HSE gives the Hf_{V} defect (site 1 of 2) in monoclinic SrNb2V2O11 in Cm (site fraction 1/4) a lattice constant a of 9.313 Å, a lattice parameter b of 5.711 Å, a c lattice constant of 9.372 Å, a mean distance between the dopant and its 4 nearest neighbours of 1.961 Å and a change in average atomic volume of 1.429 %. r²SCAN gives orthorhombic TiMoPd6 in Pmm2 a lattice constant a of 4.503 Å, a lattice parameter b of 5.449 Å and a c lattice constant of 4.829 Å. r²SCAN gives tetragonal La2Pd4AgSb3 in P-4m2 a lattice constant a of 4.587 Å and a c lattice constant of 10.61 Å. r²SCAN predicts that the Tl_{Cd} defect in rhombohedral Cd2HgO3 in R-3m (site fraction 1/8) has a lattice constant a of 3.437 Å, a c lattice constant of 27.02 Å, a mean distance between the dopant and its 6 nearest neighbours of 2.345 Å and a change in average atomic volume of 1.725 %. HSE predicts that monoclinic Cs2CaCd2S4 in C2/m has a lattice constant a of 16.16 Å, a lattice parameter b of 4.244 Å, a c lattice constant of 8.144 Å, a crystal density of 4.116 g/cc, a mean nearest-neighbor separation of 2.789 Å and an interaxial angle β in the conventional cell of 107.8 °. r²SCAN predicts that Si substituting for Sb in FrNa2SbS4 in I-42m (1 in 4) has a lattice constant a of 7.301 Å, a c lattice constant of 9.126 Å, a mean distance between the dopant and its 4 nearest neighbours of 2.125 Å and a change in average atomic volume of -1.532 %. HSE gives rhombohedral Zn7S2Te5 in R3m a lattice constant a of 4.209 Å and a c lattice constant of 72.11 Å. r²SCAN gives Mg2Pd3Zn4 in C2/m a lattice constant a of 9.047 Å, a lattice parameter b of 3.915 Å, a c lattice constant of 8.206 Å, a crystal density of 7.847 g/cc, a mean nearest-neighbor separation of 2.626 Å and an interaxial angle β in the conventional cell of 113.6 °.